DFT results

orthorhombic Mg1 O2 Zn1 in Pmc2_1, Pd on the Zn site, alloy with ordered site occupancies by DD-RSH-CAM => distance from the Pd atom to its nearest neighbour, O (charge +2) 1.98 Å, displacement of the Pd atom from the lattice site (charge +2) 0.28 Å, distance from the Pd atom to its nearest neighbour, O (charge +1) 2.02 Å, displacement of the Pd atom from the lattice site (charge +1) 0.05 Å, distance from the Pd atom to its nearest neighbour, O (charge 0) 2.12 Å, displacement of the Pd atom from the lattice site (charge 0) 0.12 Å